Calculated properties

[PET-OMat] NbFe3Al6 (Pmm2), temperature: 1200: thermal expansion anisotropy (α_max − α_min along the cell axes) from 300 K to 1200 K in MD with a universal potential = 11.7 ppm/K
[PET-OMat] Cu4NiO5 (Pmmn), temperature: 1200: thermal expansion anisotropy (α_max − α_min along the cell axes) from 300 K to 1200 K in MD with a universal potential = 37.6 ppm/K